First-principles data

LDA gives GaB3N3As in Cm (at 4 GPa) a mean atomic volume of 10.8 Å^3/atom.
PBEsol predicts that PbCrSi in C2 has a mean atomic volume of 18.6 Å^3/atom.